{"compound": "MgSi2B2", "space_group": "P-3m1", "method": "r²SCAN+rVV10", "B0 [GPa]": 128}
{"compound": "AlZr2S4", "space_group": "Fd-3m", "method": "r2SCAN", "B0 [GPa]": 106}
{"compound": "MnCoB2", "space_group": "Pmn21", "method": "PBEsol", "B0 [GPa]": 308}
{"compound": "Ni3Mo5Si6N12F12", "space_group": "Pm", "method": "r²SCAN+rVV10", "B0 [GPa]": 85}
{"compound": "KBa2FeGe2O8", "space_group": "P-3m1", "method": "r²SCAN+U", "B0 [GPa]": 91}
{"compound": "Zn3Mn5O8", "space_group": "P1", "method": "r²SCAN+U", "B0 [GPa]": 130}
{"compound": "Rb2CuNbTe4", "space_group": "Fddd", "method": "r²SCAN+rVV10", "B0 [GPa]": 18}
{"compound": "MnVO4", "space_group": "C2/m", "method": "r²SCAN+U", "B0 [GPa]": 104}